According to DFT-LDA, Ir2SeSF2 in Pm, no. 6 (remark: doubtful: it includes the strain energy of another functional's geometry) has an E_mix (ref. IrSF and IrSeF, both R3m) of -0.400 meV per atom.